Calculated properties

N3≡Si• dangling bond near the Si3N4/Al0.25Ga0.75N polar-face interfaces, a-Si3N4/Al0.25Ga0.75N(000-1) N-face, interface 2, 1.0 Å into the a-Si3N4; HSE06 hybrid DFT (remark: one site in one model; this method missed its lab check; includes rebonding); vertical charge transition level above the Al0.25Ga0.75N VBM (charge 0 → +1) 1.29 eV; Franck-Condon relaxation energy in charge state +1 after the vertical transition from 0 1.94 eV; ΔQ = (Σ mi ΔR_i²)^½ between charge states +1 and 0 8.1 amu^½ Å
near-interfacial oxygen vacancy in the Al2O3/Al0.25Ga0.75N(0001) system, interface 2, Al0.25Ga0.75N (000-1) (N face)/amorphous Al2O3, d = 1.7 Å into the Al2O3, site bonded to 3 Al atoms; HSE06 hybrid DFT (remark: one site in one model; a metastable level; the defect moves or rebonds away from this site; this method missed its lab check; includes rebonding); vertical charge transition level above the Al0.25Ga0.75N VBM (charge +1 → 0) 3.69 eV; Franck-Condon relaxation energy in charge state 0 after the vertical transition from +1 1.52 eV; vertical charge transition level above the Al0.25Ga0.75N VBM (charge 0 → +1) 0.46 eV; Franck-Condon relaxation energy in charge state +1 after the vertical transition from 0 1.72 eV; ΔQ = (Σ mi ΔR_i²)^½ between charge states +1 and 0 3.3 amu^½ Å